A surface W atom (bonded to H and 10 W, and to C and Si of the adsorbate; 0.1 Å above the adsorbate-free surface's top heavy atom; one of 2 alike) beside reacted SiHMe3 (split into C3H9Si (on W) and H (on W)) on clean (110) surface of tungsten (surface coverage 0.88 nm⁻²) was studied in r²SCAN+rVV10 (remark: other products may be lower), where its bond distance R(W–H) equals 2.12 Å, its W-W bond length (min) equals 2.74 Å, its longest W–W bond equals 3.19 Å, its r(W_surf–C_ads) equals 2.61 Å and its r(W_surf–Si_ads) equals 2.77 Å.